Simulation summary

* La₄O₄S₃ (Amm2): r2SCAN mean Bader atomic volume of lanthanum 19.7 Å³, mean Bader atomic volume of oxygen 14.4 Å³, mean Bader atomic volume of sulfur 28.2 Å³
* baddeleyite-type niobium oxynitride: r2SCAN mean Bader atomic volume of niobium 9.2 Å³, mean Bader atomic volume of oxygen 11.6 Å³, mean Bader atomic volume of nitrogen 11.4 Å³
* VRu (Pmma): r2SCAN mean Bader atomic volume of vanadium 9.4 Å³, mean Bader atomic volume of ruthenium 17.5 Å³
* Ta₃Nb₂Au (P4/mmm): r2SCAN mean Bader atomic volume of tantalum 17.4 Å³, mean Bader atomic volume of niobium 16.7 Å³, mean Bader atomic volume of gold 21.7 Å³
* Zr₂Mn₃ (Fdd2): r2SCAN mean Bader atomic volume of zirconium 16.9 Å³, mean Bader atomic volume of manganese 18.7 Å³
* CrRhGeO₆ (P4₂nm): r²SCAN+U mean Bader atomic volume of chromium 7.0 Å³, mean Bader atomic volume of rhodium 10.4 Å³, mean Bader atomic volume of germanium 6.1 Å³, mean Bader atomic volume of oxygen 10.7 Å³
* Ag₂ZnF₅ (Cc): r2SCAN mean Bader atomic volume of silver 17.3 Å³, mean Bader atomic volume of zinc 8.8 Å³, mean Bader atomic volume of fluorine 13.0 Å³
* Na2In2(HPO4)4·H2O (P-1): r2SCAN mean Bader atomic volume of sodium 8.9 Å³, mean Bader atomic volume of indium 11.3 Å³, mean Bader atomic volume of hydrogen 1.8 Å³, mean Bader atomic volume of phosphorus 2.8 Å³, mean Bader atomic volume of oxygen 16.6 Å³
* Fe₂Zn (I4₁/amd): r2SCAN mean Bader atomic volume of iron 12.2 Å³, mean Bader atomic volume of zinc 12.5 Å³
* NiZrF₆ (R-3): r²SCAN+U mean Bader atomic volume of nickel 8.7 Å³, mean Bader atomic volume of zirconium 9.9 Å³, mean Bader atomic volume of fluorine 15.6 Å³
* YInBi₂ (P4/mmm): r²SCAN+rVV10 mean Bader atomic volume of yttrium 17.8 Å³, mean Bader atomic volume of indium 26.2 Å³, mean Bader atomic volume of bismuth 33.8 Å³
* LiCm₂RuO₆ (P2₁/c): r2SCAN mean Bader atomic volume of lithium 2.9 Å³, Bader basin volume averaged over Cm sites 16.1 Å³, mean Bader atomic volume of ruthenium 9.6 Å³, mean Bader atomic volume of oxygen 12.2 Å³
* LiIr₃ (Imm2): r2SCAN mean Bader atomic volume of lithium 2.9 Å³, mean Bader atomic volume of iridium 17.2 Å³
* CsMgZn₃P₃ (Pmm2): r2SCAN mean Bader atomic volume of cesium 36.4 Å³, mean Bader atomic volume of magnesium 5.9 Å³, mean Bader atomic volume of zinc 14.8 Å³, mean Bader atomic volume of phosphorus 30.6 Å³
* Ba₂TbInSe₅ (Cmc2₁): r²SCAN+rVV10 mean Bader atomic volume of barium 26.9 Å³, mean Bader atomic volume of terbium 17.2 Å³, mean Bader atomic volume of indium 20.0 Å³, mean Bader atomic volume of selenium 35.3 Å³
* Cu2ZnSnS4 (I-4): r2SCAN mean Bader atomic volume of copper 13.9 Å³, mean Bader atomic volume of zinc 13.1 Å³, mean Bader atomic volume of tin 18.6 Å³, mean Bader atomic volume of sulfur 24.8 Å³
* CePtIn (P-62m): r2SCAN mean Bader atomic volume of cerium 20.8 Å³, mean Bader atomic volume of platinum 27.1 Å³, mean Bader atomic volume of indium 21.6 Å³
* Ca₂Pt₂In₃Sn (Cm): r2SCAN mean Bader atomic volume of calcium 14.2 Å³, mean Bader atomic volume of platinum 27.7 Å³, mean Bader atomic volume of indium 23.9 Å³, mean Bader atomic volume of tin 25.6 Å³
* Pt₅InSb (P4/mmm): r2SCAN mean Bader atomic volume of platinum 18.7 Å³, mean Bader atomic volume of indium 12.8 Å³, mean Bader atomic volume of antimony 16.4 Å³
* KSrTaS₄ (P2₁/m): r²SCAN+rVV10 mean Bader atomic volume of potassium 21.7 Å³, mean Bader atomic volume of strontium 19.2 Å³, mean Bader atomic volume of tantalum 14.2 Å³, mean Bader atomic volume of sulfur 35.2 Å³
* PrZr₂F₁₁ (Ibam): r2SCAN mean Bader atomic volume of praseodymium 16.4 Å³, mean Bader atomic volume of zirconium 9.7 Å³, mean Bader atomic volume of fluorine 15.1 Å³
* β-YF3-type samarium fluoride: r2SCAN mean Bader atomic volume of samarium 14.0 Å³, mean Bader atomic volume of fluorine 12.4 Å³
* TaNb₅ (Cmmm): r2SCAN mean Bader atomic volume of tantalum 19.4 Å³, mean Bader atomic volume of niobium 17.7 Å³
* KPbTiCl₆ (Cc): r²SCAN+U+rVV10 mean Bader atomic volume of potassium 20.9 Å³, mean Bader atomic volume of lead 25.5 Å³, mean Bader atomic volume of titanium 9.5 Å³, mean Bader atomic volume of chlorine 29.3 Å³
* La₆CoIr₂ (P2₁/c): r2SCAN mean Bader atomic volume of lanthanum 29.5 Å³, mean Bader atomic volume of cobalt 23.4 Å³, mean Bader atomic volume of iridium 35.1 Å³
* Rb₂La₂PuO₆ (C2/m): r²SCAN+U mean Bader atomic volume of rubidium 27.1 Å³, mean Bader atomic volume of lanthanum 19.9 Å³, mean Bader atomic volume of plutonium 17.1 Å³, mean Bader atomic volume of oxygen 17.9 Å³
* MgHfIrGa (F-43m): r2SCAN mean Bader atomic volume of magnesium 5.2 Å³, mean Bader atomic volume of hafnium 13.8 Å³, mean Bader atomic volume of iridium 28.5 Å³, mean Bader atomic volume of gallium 19.2 Å³
* Sr₂Pt₃O₈ (R-3m): r2SCAN mean Bader atomic volume of strontium 17.8 Å³, mean Bader atomic volume of platinum 13.9 Å³, mean Bader atomic volume of oxygen 13.5 Å³
* Mg₂RhGe₂ (C2/m): r2SCAN mean Bader atomic volume of magnesium 6.5 Å³, mean Bader atomic volume of rhodium 25.1 Å³, mean Bader atomic volume of germanium 25.3 Å³
* La3Ag3Au2 (P-62m): r2SCAN mean Bader atomic volume of lanthanum 23.0 Å³, mean Bader atomic volume of silver 26.4 Å³, mean Bader atomic volume of gold 28.0 Å³
* SrZnC (C2/m): r2SCAN mean Bader atomic volume of strontium 20.3 Å³, mean Bader atomic volume of zinc 27.0 Å³, mean Bader atomic volume of carbon 19.3 Å³
* Sc₂Mg₂Ag₂AuIn (P-4m2): r2SCAN mean Bader atomic volume of scandium 11.9 Å³, mean Bader atomic volume of magnesium 6.3 Å³, mean Bader atomic volume of silver 27.3 Å³, mean Bader atomic volume of gold 32.2 Å³, mean Bader atomic volume of indium 32.2 Å³